Computed values

ordered Hg0.4Cd0.4Zn0.2Te [I-4m2, no. 119] | AMSET without the carriers' screening of phonons (r²SCAN's bands fitted to HSE06's, with spin-orbit coupling) | hole mobility at 900 K (AMSET) 14 cm² V⁻¹ s⁻¹ | p-type PF_max (AMSET, 900 K) 11.1 μW/(cm K²) | Seebeck coefficient calculated with AMSET at 900 K and a hole concentration of 10¹⁹ cm⁻³ 398 μV K⁻¹ | figure of merit zT at 900 K and optimal hole doping, using an assumed value of κ_l 0.63 | AMSET hole mobility along the second-best axis at 900 K 17 cm² V⁻¹ s⁻¹ | polar optical phonon scattering rate of holes in the pure crystal at 900 K 176.4 per ps
B [Pnnm] | AMSET without the carriers' screening of phonons (r²SCAN's bands fitted to HSE06's, with spin-orbit coupling) | hole mobility at 900 K (AMSET) 35 cm² V⁻¹ s⁻¹ | p-type PF_max (AMSET, 900 K) 68.7 μW/(cm K²) | Seebeck coefficient calculated with AMSET at 900 K and a hole concentration of 10¹⁹ cm⁻³ 537 μV K⁻¹ | figure of merit zT at 900 K and optimal hole doping, using an assumed value of κ_l 2.04 | AMSET hole mobility along the second-best axis at 900 K 17 cm² V⁻¹ s⁻¹ | polar optical phonon scattering rate of holes in the pure crystal at 900 K 58.4 per ps
Li2MgGeO4 [Pmn21] | AMSET without the carriers' screening of phonons (r²SCAN's bands fitted to HSE06's, with spin-orbit coupling) | hole mobility at 900 K (AMSET) 0.0 cm² V⁻¹ s⁻¹ | p-type PF_max (AMSET, 900 K) 1.3 μW/(cm K²) | Seebeck coefficient calculated with AMSET at 900 K and a hole concentration of 10¹⁹ cm⁻³ 675 μV K⁻¹ | figure of merit zT at 900 K and optimal hole doping, using an assumed value of κ_l 0.12 | AMSET hole mobility along the second-best axis at 900 K 0.0 cm² V⁻¹ s⁻¹ | polar optical phonon scattering rate of holes in the pure crystal at 900 K 1200.7 per ps
Ag2ZnIn2S5 [C2221, no. 20], temperature: 900, bands: hse06, carriers: holes, doping: 19 | AMSET without the carriers' screening of phonons (r²SCAN's bands fitted to HSE06's, with spin-orbit coupling) | hole mobility at 900 K (AMSET) 2 cm² V⁻¹ s⁻¹ | AMSET hole mobility along the second-best axis at 900 K 3 cm² V⁻¹ s⁻¹ | POP share of the total hole scattering rate at 900 K (pure crystal) 90 % | polar optical phonon scattering rate of holes in the pure crystal at 900 K 344.3 per ps | AMSET carrier mobility at a p-type doping level of 10¹⁹ cm⁻³ and T = 900 K 2 cm² V⁻¹ s⁻¹ | p-type conductivity at p = 10¹⁹ cm⁻³ and 900 K (AMSET) 3 S/cm
CdBe2Se3 [Cc] | AMSET without the carriers' screening of phonons (r²SCAN's bands fitted to HSE06's, with spin-orbit coupling) | hole mobility at 900 K (AMSET) 7 cm² V⁻¹ s⁻¹ | p-type PF_max (AMSET, 900 K) 9.3 μW/(cm K²) | Seebeck coefficient calculated with AMSET at 900 K and a hole concentration of 10¹⁹ cm⁻³ 469 μV K⁻¹ | figure of merit zT at 900 K and optimal hole doping, using an assumed value of κ_l 0.60 | AMSET hole mobility along the second-best axis at 900 K 6 cm² V⁻¹ s⁻¹ | polar optical phonon scattering rate of holes in the pure crystal at 900 K 265.3 per ps
Sc3InS6 [R3] | AMSET without the carriers' screening of phonons (r²SCAN's bands fitted to HSE06's, with spin-orbit coupling) | hole mobility at 900 K (AMSET) 3 cm² V⁻¹ s⁻¹ | p-type PF_max (AMSET, 900 K) 6.4 μW/(cm K²) | Seebeck coefficient calculated with AMSET at 900 K and a hole concentration of 10¹⁹ cm⁻³ 498 μV K⁻¹ | figure of merit zT at 900 K and optimal hole doping, using an assumed value of κ_l 0.43 | AMSET hole mobility along the second-best axis at 900 K 2 cm² V⁻¹ s⁻¹ | polar optical phonon scattering rate of holes in the pure crystal at 900 K 426.0 per ps
Mg7SiN6 [Ibam, no. 72] | AMSET without the carriers' screening of phonons (r²SCAN's bands fitted to HSE06's, with spin-orbit coupling) | hole mobility at 900 K (AMSET) 1 cm² V⁻¹ s⁻¹ | p-type PF_max (AMSET, 900 K) 2.3 μW/(cm K²) | Seebeck coefficient calculated with AMSET at 900 K and a hole concentration of 10¹⁹ cm⁻³ 516 μV K⁻¹ | figure of merit zT at 900 K and optimal hole doping, using an assumed value of κ_l 0.18 | AMSET hole mobility along the second-best axis at 900 K 1 cm² V⁻¹ s⁻¹ | polar optical phonon scattering rate of holes in the pure crystal at 900 K 505.1 per ps
chalcopyrite MgSnAs2 [I-42d, no. 122] | AMSET without the carriers' screening of phonons (r²SCAN's bands fitted to HSE06's, with spin-orbit coupling) | hole mobility at 900 K (AMSET) 26 cm² V⁻¹ s⁻¹ | p-type PF_max (AMSET, 900 K) 29.9 μW/(cm K²) | Seebeck coefficient calculated with AMSET at 900 K and a hole concentration of 10¹⁹ cm⁻³ 456 μV K⁻¹ | figure of merit zT at 900 K and optimal hole doping, using an assumed value of κ_l 1.26 | AMSET hole mobility along the second-best axis at 900 K 25 cm² V⁻¹ s⁻¹ | polar optical phonon scattering rate of holes in the pure crystal at 900 K 90.1 per ps